Within HSE06 hybrid DFT, Nb3W2Mo in P2/m (+2.25% strain applied along the [001] axis) is found to have a softest optical mode frequency at q = 0 (negative if unstable) of 106.3 1/cm.
Within r2SCAN+D3(BJ), SbS2 in C2 is found to have a softest optical mode frequency at q = 0 (negative if unstable) of 21.49 1/cm.
ScNi4Au in F-43m (+3.6% uniaxial strain along [111]) was studied in SOGGA, where its softest optical mode frequency at q = 0 (negative if unstable) equals 107.8 1/cm.
Sc2HfO2 in Immm was studied in r2SCAN meta-GGA, where its softest optical mode frequency at q = 0 (negative if unstable) equals 96.32 1/cm.